First-principles data

According to optB88-vdW, a (001)-oriented ε-Au3In surface (15.4 Å thick film) (remark: doubtful: it includes the strain energy of another functional's geometry) has a surface energy of 0.73 J/m².

According to HSE, a (101)-oriented Sc2Rh4Pt2B surface (I4/mmm) (4.6 Å thick film) (remark: doubtful: it includes the strain energy of another functional's geometry) has a surface energy of 2.08 J/m².

According to HSE, the (110) surface of RuFeP4 (P2/m) (7.3 Å film) (remark: doubtful: it includes the strain energy of another functional's geometry) has a surface energy of 1.87 J/m².

At the r²SCAN level, a (100)-oriented MnBiS2Br surface (C2/m) (12.5 Å thick film) (remark: not the ground state) shows a surface energy of 0.40 J/m².

According to PET-MAD-S 1.6 (machine-learned potential), a (101)-oriented La2SbO2 surface (I4/mmm) (11.5 Å thick film) (remark: doubtful: the cells may differ in a second way, such as a distortion that only some of them made, so their differences needn't come from the stated change) has a surface energy of 0.82 J/m².

At the PET-OMAD-S (machine-learned potential) level, the (110) surface of Al (I4/mmm) (22.0 Å film) (remark: doubtful) shows a surface energy of 1.07 J/m². Experiment gives Al (Fm-3m) a mean surface energy of 1.14 J/m² (at 23-32% of melting temperature, possibly oxidized surface, void annealing).

At the optB88-vdW level, a (11-20)-oriented Ga4AlN2P3 surface (R3m) (5.4 Å thick film) (remark: doubtful: it includes the strain energy of another functional's geometry) shows a surface energy of 0.84 J/m².

According to r²SCAN, a (10-10)-oriented Ir2B3 surface (P63/mmc) (8.0 Å thick film) has a surface energy of 1.78 J/m².

At the HSE level, a (100)-oriented BaMgGa3 surface (I-4m2) (11.3 Å thick film) (remark: doubtful: it includes the strain energy of another functional's geometry) shows a surface energy of 0.79 J/m².

At the r²SCAN level, the (010) surface of LaYIrGa (Amm2) (8.3 Å film) shows a surface energy of 0.96 J/m².

At the r²SCAN level, a (010)-oriented Ga2AlAsTe3 surface (Cm) (8.2 Å thick film) shows a surface energy of 0.35 J/m².

According to r2SCAN+SOC, the (001) surface of Ti2Nb2C3 (C2/m) (15.8 Å film) (remark: doubtful: it includes the strain energy of another functional's geometry) has a surface energy of 2.57 J/m².